Relaxed structures from a DFT study of CH3 adsorbed on Ir(211) precovered with 1.6 acac per nm²

They can include metastable forms and reference structures, such as a clean host or a free molecule. Learned potentials proposed many of the starting structures, and made any amorphous part.

A slab (C16H24Ir120O6), relaxed in rev-vdW-DF2 with the first 60 atoms held:
166
Lattice="13.643 0 0 -2.7286 13.3674 0 0 0 27.5" pbc="T T F"
Ir 6.822 0 6
Ir -0.273 1.337 6
Ir 6.276 2.674 6
Ir -0.819 4.01 6
Ir 5.73 5.347 6
Ir -1.364 6.684 6
Ir 5.184 8.02 6
Ir -1.91 9.357 6
Ir 4.639 10.694 6
Ir -2.456 12.031 6
Ir 2.183 0.446 6.788
Ir 8.732 1.782 6.788
Ir 1.637 3.119 6.788
Ir 8.186 4.456 6.788
Ir 1.091 5.792 6.788
Ir 7.64 7.129 6.788
Ir 0.546 8.466 6.788
Ir 7.094 9.803 6.788
Ir 0 11.139 6.788
Ir 6.549 12.476 6.788
Ir 11.187 0.891 7.575
Ir 4.093 2.228 7.575
Ir 10.642 3.565 7.575
Ir 3.547 4.901 7.575
Ir 10.096 6.238 7.575
Ir 3.002 7.575 7.575
Ir 9.55 8.912 7.575
Ir 2.456 10.248 7.575
Ir 9.004 11.585 7.575
Ir 1.91 12.922 7.575
Ir 0 0 8.363
Ir 6.549 1.337 8.363
Ir -0.546 2.674 8.363
Ir 6.003 4.01 8.363
Ir -1.091 5.347 8.363
Ir 5.457 6.684 8.363
Ir -1.637 8.02 8.363
Ir 4.912 9.357 8.363
Ir -2.183 10.694 8.363
Ir 4.366 12.031 8.363
Ir 9.004 0.446 9.151
Ir 1.91 1.782 9.151
Ir 8.459 3.119 9.151
Ir 1.364 4.456 9.151
Ir 7.913 5.792 9.151
Ir 0.819 7.129 9.151
Ir 7.367 8.466 9.151
Ir 0.273 9.803 9.151
Ir 6.822 11.139 9.151
Ir -0.273 12.476 9.151
Ir 4.366 0.891 9.938
Ir 10.914 2.228 9.938
Ir 3.82 3.565 9.938
Ir 10.369 4.901 9.938
Ir 3.274 6.238 9.938
Ir 9.823 7.575 9.938
Ir 2.729 8.912 9.938
Ir 9.277 10.248 9.938
Ir 2.183 11.585 9.938
Ir 8.732 12.922 9.938
Ir 6.799 0 10.718
Ir 13.343 1.337 10.714
Ir 6.242 2.666 10.723
Ir 12.795 4.005 10.718
Ir 5.698 5.347 10.718
Ir 12.25 6.68 10.717
Ir 5.156 8.011 10.714
Ir 11.705 9.355 10.718
Ir 4.614 10.692 10.712
Ir 11.15 12.02 10.72
Ir 8.152 4.449 11.447
Ir 0.517 8.462 11.447
Ir 2.147 0.435 11.461
Ir 8.706 1.784 11.461
Ir 1.616 3.113 11.455
Ir 1.056 5.791 11.465
Ir 7.615 7.127 11.455
Ir 7.065 9.8 11.458
Ir -0.032 11.137 11.456
Ir 6.533 12.474 11.452
Ir 11.197 0.896 12.28
Ir 4.111 2.196 12.311
Ir 10.647 3.57 12.329
Ir 3.56 4.897 12.271
Ir 10.097 6.233 12.266
Ir 3.004 7.603 12.293
Ir 9.555 8.916 12.298
Ir 2.457 10.253 12.259
Ir 1.919 12.921 12.296
Ir 9.008 11.582 12.351
Ir 13.629 -0.001 13.081
Ir 6.569 1.339 13.145
Ir -0.53 2.672 13.113
Ir 5.991 4.003 13.127
Ir -1.081 5.347 13.116
Ir -1.63 8.013 13.115
Ir 4.897 9.357 13.107
Ir 4.38 12.029 13.112
Ir 5.466 6.689 13.153
Ir -2.167 10.69 13.152
Ir 8.979 0.431 13.744
Ir 1.898 1.786 13.783
Ir 8.432 3.141 13.78
Ir 1.349 4.449 13.787
Ir 7.862 5.768 13.758
Ir 0.821 7.146 13.788
Ir 7.3 8.482 13.766
Ir 0.233 9.778 13.759
Ir 6.815 11.142 13.779
Ir -0.332 12.487 13.768
Ir 3.179 6.219 14.499
Ir 9.726 7.545 14.534
Ir 2.101 11.56 14.532
Ir 4.301 0.862 14.553
Ir 10.841 2.228 14.578
Ir 3.708 3.563 14.551
Ir 10.266 4.905 14.574
Ir 2.652 8.897 14.582
Ir 9.22 10.21 14.562
Ir 8.637 12.895 14.657
O 12.995 0.101 16.005
H -0.988 7.405 16.34
H 5.085 11.469 16.287
O 10.351 0.006 16.405
O 10.699 5.597 16.425
C 10.562 6.955 16.414
O 3.143 9.635 16.394
C 2.993 10.989 16.387
C 12.913 1.246 16.536
C 11.701 2.039 16.531
H 5.506 3.309 16.498
C 4.519 3.791 16.459
O 4.236 0.538 16.629
C 10.405 1.341 16.557
C 9.176 7.472 16.58
O 9.125 9.884 16.628
C 1.604 11.495 16.583
H 4.617 4.852 16.735
H 11.636 8.785 16.84
H 4.054 12.831 16.799
H 8.307 1.657 16.877
H 0.666 2.813 16.899
H 8.464 6.687 16.867
C 11.768 7.698 16.922
H 0.911 10.704 16.901
C 4.199 11.745 16.877
H 1.361 1.163 17.006
H 11.757 3.009 17.034
H 3.827 3.282 17.15
C 0.483 1.779 17.235
C 8.876 8.77 17.177
C 1.325 12.788 17.198
C 9.264 1.921 17.351
H 9.341 3.015 17.418
H 4.39 11.475 17.932
H 11.941 7.425 17.978
H 0.311 1.808 18.324
H 7.1 8.556 18.314
H 9.277 1.49 18.368
C 8.161 8.808 18.493
H -0.308 12.448 18.52
C 0.733 12.81 18.577
H 8.207 9.816 18.923
H 3.461 0.463 18.98
H 8.56 8.061 19.194
H 1.274 12.129 19.25

A slab (C16H24Ir120O6), relaxed in rev-vdW-DF2 with the first 60 atoms held:
166
Lattice="13.643 0 0 -2.7286 13.3674 0 0 0 27.5" pbc="T T F"
Ir 6.822 0 6
Ir -0.273 1.337 6
Ir 6.276 2.674 6
Ir -0.819 4.01 6
Ir 5.73 5.347 6
Ir -1.364 6.684 6
Ir 5.184 8.02 6
Ir -1.91 9.357 6
Ir 4.639 10.694 6
Ir -2.456 12.031 6
Ir 2.183 0.446 6.788
Ir 8.732 1.782 6.788
Ir 1.637 3.119 6.788
Ir 8.186 4.456 6.788
Ir 1.091 5.792 6.788
Ir 7.64 7.129 6.788
Ir 0.546 8.466 6.788
Ir 7.094 9.803 6.788
Ir 0 11.139 6.788
Ir 6.549 12.476 6.788
Ir 11.187 0.891 7.575
Ir 4.093 2.228 7.575
Ir 10.642 3.565 7.575
Ir 3.547 4.901 7.575
Ir 10.096 6.238 7.575
Ir 3.002 7.575 7.575
Ir 9.55 8.912 7.575
Ir 2.456 10.248 7.575
Ir 9.004 11.585 7.575
Ir 1.91 12.922 7.575
Ir 0 0 8.363
Ir 6.549 1.337 8.363
Ir -0.546 2.674 8.363
Ir 6.003 4.01 8.363
Ir -1.091 5.347 8.363
Ir 5.457 6.684 8.363
Ir -1.637 8.02 8.363
Ir 4.912 9.357 8.363
Ir -2.183 10.694 8.363
Ir 4.366 12.031 8.363
Ir 9.004 0.446 9.151
Ir 1.91 1.782 9.151
Ir 8.459 3.119 9.151
Ir 1.364 4.456 9.151
Ir 7.913 5.792 9.151
Ir 0.819 7.129 9.151
Ir 7.367 8.466 9.151
Ir 0.273 9.803 9.151
Ir 6.822 11.139 9.151
Ir -0.273 12.476 9.151
Ir 4.366 0.891 9.938
Ir 10.914 2.228 9.938
Ir 3.82 3.565 9.938
Ir 10.369 4.901 9.938
Ir 3.274 6.238 9.938
Ir 9.823 7.575 9.938
Ir 2.729 8.912 9.938
Ir 9.277 10.248 9.938
Ir 2.183 11.585 9.938
Ir 8.732 12.922 9.938
Ir 6.796 0 10.714
Ir 13.342 1.331 10.712
Ir 6.247 2.669 10.719
Ir 12.802 4.012 10.711
Ir 5.704 5.341 10.715
Ir 12.245 6.674 10.719
Ir 5.155 8.013 10.722
Ir 11.701 9.357 10.721
Ir 4.617 10.69 10.707
Ir 11.157 12.022 10.721
Ir 8.705 1.775 11.447
Ir 6.527 12.467 11.448
Ir 2.149 0.439 11.457
Ir 1.615 3.113 11.456
Ir 8.163 4.452 11.451
Ir 1.057 5.79 11.467
Ir 7.607 7.134 11.485
Ir 0.505 8.459 11.459
Ir 7.071 9.792 11.486
Ir -0.026 11.136 11.452
Ir 11.187 0.88 12.295
Ir 4.11 2.194 12.303
Ir 10.652 3.561 12.265
Ir 3.562 4.9 12.269
Ir 10.109 6.227 12.321
Ir 3.014 7.605 12.312
Ir 9.544 8.909 12.291
Ir 2.457 10.249 12.263
Ir 9.007 11.595 12.343
Ir 1.917 12.921 12.294
Ir 13.64 0.005 13.112
Ir 6.563 1.337 13.145
Ir -0.523 2.685 13.094
Ir 6.009 4.018 13.146
Ir -1.093 5.35 13.133
Ir 5.454 6.669 13.11
Ir -1.636 8.013 13.116
Ir 4.917 9.365 13.106
Ir -2.165 10.697 13.137
Ir 4.362 12.036 13.11
Ir 8.412 3.112 13.748
Ir 8.962 0.426 13.762
Ir 1.888 1.783 13.778
Ir 1.349 4.452 13.788
Ir 7.921 5.773 13.776
Ir 0.831 7.142 13.796
Ir 7.338 8.459 13.837
Ir 0.229 9.784 13.764
Ir 6.767 11.173 13.77
Ir -0.331 12.489 13.765
Ir 10.864 2.239 14.514
Ir 3.723 3.541 14.498
Ir 9.789 7.555 14.55
Ir 2.094 11.565 14.532
Ir 4.297 0.883 14.559
Ir 10.286 4.855 14.593
Ir 3.172 6.19 14.554
Ir 2.647 8.924 14.576
Ir 9.2 10.236 14.587
Ir 8.692 12.94 14.579
O 6.808 8.442 15.922
H 0.529 1.396 16.346
H 5.067 11.521 16.287
C 4.024 6.294 16.449
O 3.157 9.658 16.39
C 2.985 11.012 16.387
C 11.674 2.285 16.482
C 10.341 2.865 16.547
H 12.505 2.997 16.537
O 10.293 4.235 16.512
H 4.768 7.102 16.46
O 9.917 7.997 16.49
C 9.839 9.347 16.527
H -2.521 13.016 16.498
O 4.217 0.545 16.633
C 12.075 0.879 16.56
H -1.703 9.769 16.552
C 8.522 10.004 16.589
C 1.592 11.501 16.587
H 4.504 5.345 16.734
O 8.514 13.235 16.665
C -0.105 0.643 16.84
H 8.226 2.567 16.766
C 7.309 9.199 16.785
H 4.019 12.873 16.786
H 0.908 10.703 16.903
C 4.178 11.79 16.878
H 9.223 1.12 17.144
H 3.196 6.522 17.141
C 9.164 2.214 17.219
C 11.045 10.001 17.15
H 8.524 10.942 17.157
H 10.92 11.088 17.214
C 1.296 12.795 17.196
H 0.05 0.724 17.932
H 4.365 11.536 17.937
H 5.615 8.863 18.061
C 6.642 9.243 18.126
H 11.189 9.587 18.164
H 9.163 2.507 18.284
H 6.655 10.265 18.53
H -0.337 12.39 18.5
C 0.681 12.813 18.564
H 7.223 8.61 18.82
H 3.346 0.472 18.945
H 1.246 12.176 19.26

A slab (C16H24Ir120O6), relaxed in rev-vdW-DF2 with the first 60 atoms held:
166
Lattice="13.643 0 0 -2.7286 13.3674 0 0 0 27.5" pbc="T T F"
Ir 6.822 0 6
Ir -0.273 1.337 6
Ir 6.276 2.674 6
Ir -0.819 4.01 6
Ir 5.73 5.347 6
Ir -1.364 6.684 6
Ir 5.184 8.02 6
Ir -1.91 9.357 6
Ir 4.639 10.694 6
Ir -2.456 12.031 6
Ir 2.183 0.446 6.788
Ir 8.732 1.782 6.788
Ir 1.637 3.119 6.788
Ir 8.186 4.456 6.788
Ir 1.091 5.792 6.788
Ir 7.64 7.129 6.788
Ir 0.546 8.466 6.788
Ir 7.094 9.803 6.788
Ir 0 11.139 6.788
Ir 6.549 12.476 6.788
Ir 11.187 0.891 7.575
Ir 4.093 2.228 7.575
Ir 10.642 3.565 7.575
Ir 3.547 4.901 7.575
Ir 10.096 6.238 7.575
Ir 3.002 7.575 7.575
Ir 9.55 8.912 7.575
Ir 2.456 10.248 7.575
Ir 9.004 11.585 7.575
Ir 1.91 12.922 7.575
Ir 0 0 8.363
Ir 6.549 1.337 8.363
Ir -0.546 2.674 8.363
Ir 6.003 4.01 8.363
Ir -1.091 5.347 8.363
Ir 5.457 6.684 8.363
Ir -1.637 8.02 8.363
Ir 4.912 9.357 8.363
Ir -2.183 10.694 8.363
Ir 4.366 12.031 8.363
Ir 9.004 0.446 9.151
Ir 1.91 1.782 9.151
Ir 8.459 3.119 9.151
Ir 1.364 4.456 9.151
Ir 7.913 5.792 9.151
Ir 0.819 7.129 9.151
Ir 7.367 8.466 9.151
Ir 0.273 9.803 9.151
Ir 6.822 11.139 9.151
Ir -0.273 12.476 9.151
Ir 4.366 0.891 9.938
Ir 10.914 2.228 9.938
Ir 3.82 3.565 9.938
Ir 10.369 4.901 9.938
Ir 3.274 6.238 9.938
Ir 9.823 7.575 9.938
Ir 2.729 8.912 9.938
Ir 9.277 10.248 9.938
Ir 2.183 11.585 9.938
Ir 8.732 12.922 9.938
Ir 13.339 1.328 10.715
Ir 6.248 2.67 10.718
Ir 12.799 4.006 10.709
Ir 5.694 5.335 10.72
Ir 12.256 6.685 10.716
Ir 5.156 8.018 10.713
Ir 11.698 9.352 10.72
Ir 4.607 10.687 10.717
Ir 11.159 12.026 10.716
Ir 4.066 13.361 10.715
Ir -0.027 11.136 11.449
Ir 2.154 0.444 11.456
Ir 8.706 1.775 11.453
Ir 1.611 3.115 11.458
Ir 8.156 4.446 11.457
Ir 1.076 5.79 11.455
Ir 7.607 7.12 11.459
Ir 0.513 8.466 11.467
Ir 7.074 9.795 11.456
Ir 6.515 12.473 11.462
Ir 11.195 0.923 12.308
Ir 4.1 2.231 12.301
Ir 10.642 3.559 12.278
Ir 10.1 6.244 12.265
Ir 3.011 7.578 12.276
Ir 9.56 8.905 12.333
Ir 2.461 10.251 12.33
Ir 9.01 11.591 12.277
Ir 1.916 12.919 12.267
Ir 3.554 4.897 12.351
Ir 0.009 0.008 13.137
Ir 6.559 1.332 13.109
Ir 13.094 2.676 13.103
Ir -1.074 5.349 13.091
Ir 5.449 6.683 13.085
Ir -1.638 8.027 13.143
Ir 4.931 9.348 13.116
Ir -2.173 10.695 13.12
Ir 4.375 12.031 13.122
Ir 6.026 4.005 13.152
Ir 0.796 7.115 13.747
Ir 9.003 0.442 13.788
Ir 1.848 1.798 13.769
Ir 8.435 3.101 13.772
Ir 1.355 4.456 13.778
Ir 7.869 5.789 13.761
Ir 7.36 8.446 13.777
Ir 0.25 9.823 13.783
Ir 6.77 11.126 13.772
Ir -0.314 12.456 13.76
Ir 4.281 0.866 14.541
Ir 10.337 4.905 14.523
Ir 9.205 10.238 14.533
Ir 8.631 12.857 14.546
Ir 10.836 2.213 14.57
Ir 3.761 3.525 14.563
Ir 9.739 7.547 14.595
Ir 2.665 8.908 14.579
Ir 2.085 11.587 14.572
Ir 3.176 6.21 14.654
O 4.789 6.731 16.013
H 7.246 0.681 16.308
C 11.418 5.109 16.328
H 12.134 5.94 16.337
C 9.237 11.846 16.282
C 5.146 0.263 16.409
O 2.148 6.695 16.401
H 9.39 10.675 16.369
O 2.537 12.27 16.421
O 11.531 2.697 16.501
C 10.012 5.551 16.536
O 9.818 6.902 16.52
C 3.54 8.701 16.526
C 3.774 0.806 16.59
O 3.706 3.216 16.634
C 4.73 7.873 16.557
C 2.227 8.03 16.555
H 6.455 9.074 16.551
H 10.202 12.241 16.631
H 6.256 2.081 16.807
C 11.996 3.851 16.774
H 0.446 4.11 16.768
H 3.052 0.037 16.896
C 6.369 0.991 16.896
H 0.137 8.375 16.903
H 8.008 4.978 17.032
H 3.613 9.668 17.032
H 8.431 11.995 17.017
C 3.536 2.108 17.217
C 5.96 8.365 17.247
H 9.227 3.714 17.366
C 9.032 4.794 17.392
H 6.661 7.542 17.433
C 1.105 8.628 17.362
H 1.198 9.72 17.422
C -0.35 3.907 17.516
H 6.551 0.725 17.954
H -0.14 2.942 17.994
H -0.32 4.73 18.242
H 5.725 8.91 18.171
H 9.104 5.155 18.433
H 1.127 8.203 18.381
C 3.036 2.143 18.629
H 2.074 1.606 18.689
H 2.9 3.177 18.966
H 3.733 1.613 19.297

A slab (C16H24Ir120O6), relaxed in rev-vdW-DF2 with the first 60 atoms held:
166
Lattice="13.643 0 0 -2.7286 13.3674 0 0 0 27.5" pbc="T T F"
Ir 6.822 0 6
Ir -0.273 1.337 6
Ir 6.276 2.674 6
Ir -0.819 4.01 6
Ir 5.73 5.347 6
Ir -1.364 6.684 6
Ir 5.184 8.02 6
Ir -1.91 9.357 6
Ir 4.639 10.694 6
Ir -2.456 12.031 6
Ir 2.183 0.446 6.788
Ir 8.732 1.782 6.788
Ir 1.637 3.119 6.788
Ir 8.186 4.456 6.788
Ir 1.091 5.792 6.788
Ir 7.64 7.129 6.788
Ir 0.546 8.466 6.788
Ir 7.094 9.803 6.788
Ir 0 11.139 6.788
Ir 6.549 12.476 6.788
Ir 11.187 0.891 7.575
Ir 4.093 2.228 7.575
Ir 10.642 3.565 7.575
Ir 3.547 4.901 7.575
Ir 10.096 6.238 7.575
Ir 3.002 7.575 7.575
Ir 9.55 8.912 7.575
Ir 2.456 10.248 7.575
Ir 9.004 11.585 7.575
Ir 1.91 12.922 7.575
Ir 0 0 8.363
Ir 6.549 1.337 8.363
Ir -0.546 2.674 8.363
Ir 6.003 4.01 8.363
Ir -1.091 5.347 8.363
Ir 5.457 6.684 8.363
Ir -1.637 8.02 8.363
Ir 4.912 9.357 8.363
Ir -2.183 10.694 8.363
Ir 4.366 12.031 8.363
Ir 9.004 0.446 9.151
Ir 1.91 1.782 9.151
Ir 8.459 3.119 9.151
Ir 1.364 4.456 9.151
Ir 7.913 5.792 9.151
Ir 0.819 7.129 9.151
Ir 7.367 8.466 9.151
Ir 0.273 9.803 9.151
Ir 6.822 11.139 9.151
Ir -0.273 12.476 9.151
Ir 4.366 0.891 9.938
Ir 10.914 2.228 9.938
Ir 3.82 3.565 9.938
Ir 10.369 4.901 9.938
Ir 3.274 6.238 9.938
Ir 9.823 7.575 9.938
Ir 2.729 8.912 9.938
Ir 9.277 10.248 9.938
Ir 2.183 11.585 9.938
Ir 8.732 12.922 9.938
Ir 6.8 0 10.711
Ir 13.344 1.336 10.713
Ir 6.241 2.666 10.718
Ir 12.798 4.003 10.718
Ir 5.698 5.346 10.723
Ir 12.257 6.678 10.709
Ir 5.154 8.012 10.721
Ir 11.707 9.357 10.712
Ir 4.611 10.69 10.714
Ir 11.156 12.025 10.722
Ir 0.525 8.456 11.448
Ir -0.025 11.131 11.447
Ir 2.156 0.441 11.452
Ir 8.694 1.78 11.469
Ir 1.606 3.124 11.483
Ir 8.145 4.449 11.457
Ir 1.067 5.782 11.485
Ir 7.614 7.128 11.453
Ir 7.061 9.796 11.46
Ir 6.529 12.471 11.456
Ir 11.203 0.89 12.269
Ir 4.106 2.216 12.321
Ir 10.646 3.596 12.297
Ir 3.54 4.9 12.291
Ir 10.097 6.243 12.261
Ir 3.006 7.584 12.345
Ir 9.555 8.913 12.295
Ir 2.456 10.236 12.296
Ir 9.027 11.557 12.315
Ir 1.919 12.92 12.265
Ir 13.639 0.008 13.132
Ir 6.547 1.338 13.128
Ir -0.542 2.662 13.119
Ir 6.004 4.002 13.121
Ir -1.092 5.351 13.107
Ir 5.475 6.687 13.139
Ir 12.002 8.026 13.11
Ir 4.91 9.363 13.109
Ir -2.164 10.694 13.146
Ir 4.39 12.042 13.098
Ir -0.32 12.468 13.749
Ir 8.992 0.441 13.788
Ir 1.917 1.764 13.776
Ir 8.462 3.136 13.792
Ir 1.331 4.444 13.834
Ir 7.874 5.771 13.762
Ir 0.764 7.163 13.77
Ir 7.306 8.477 13.768
Ir 0.231 9.783 13.762
Ir 6.809 11.148 13.786
Ir 10.819 2.211 14.502
Ir 3.785 3.545 14.549
Ir 9.733 7.55 14.532
Ir 2.132 11.597 14.515
Ir 4.282 0.844 14.594
Ir 10.302 4.889 14.586
Ir 3.192 6.223 14.589
Ir 2.689 8.93 14.579
Ir 9.213 10.221 14.553
Ir 8.626 12.925 14.552
O 0.794 4.415 15.91
H -0.933 7.529 16.285
H 5.439 10.746 16.344
O 10.812 5.655 16.39
C 10.631 7.006 16.383
O 4.291 0.224 16.512
O 3.906 3.985 16.49
C 3.82 5.335 16.532
H 5.115 8.999 16.502
C 2.942 11.64 16.481
C 1.609 12.221 16.547
H 3.774 12.351 16.537
H 10.372 12.556 16.53
C 9.453 13.155 16.451
H 5.918 5.771 16.572
C 2.499 5.985 16.586
C 9.233 7.485 16.587
O 9.128 9.895 16.624
C 3.341 10.233 16.559
H 12.411 0.841 16.671
O 2.507 9.223 16.666
C 1.289 5.17 16.777
H 11.652 8.875 16.783
C 4.804 9.995 16.841
H -0.505 11.926 16.767
H 8.558 6.682 16.91
C 11.818 7.792 16.875
H 0.49 10.477 17.145
C 5.018 5.994 17.165
H 2.492 6.922 17.155
H 4.885 7.08 17.234
C 8.93 8.779 17.189
C 0.432 11.571 17.22
H 8.696 12.776 17.156
H 12.007 7.54 17.934
H 4.957 10.08 17.933
H -0.409 4.816 18.036
C 0.615 5.202 18.114
H 5.159 5.575 18.177
H 0.432 11.864 18.285
H 0.618 6.221 18.525
H 7.253 8.447 18.456
C 8.294 8.804 18.547
H 1.195 4.568 18.807
H 8.282 9.825 18.947
H 8.806 8.121 19.241
